First-principles data

harmonic transition-state theory on r2SCAN+rVV10//rev-vdW-DF2 gives the reaction of PtF* with H* forming Pt* and HF* on Pt(111) (remark: the same calculation in rev-vdW-DF2 missed its lab check on barriers; the saddle is only one stage's, and another may be higher; DFT didn't follow the whole path) a log10 of the site-normalized forward rate constant in s⁻¹ at unit coverages, 200 °C of 6.2, a log10 of the site-normalized forward rate constant in s⁻¹ at unit coverages, 300 °C of 7.2, a log10 of the site-normalized forward rate constant in s⁻¹ at unit coverages, 400 °C of 8.0 and a log10 k$_b$ (s⁻¹ per site, unit coverages) at 300 °C of 10.7.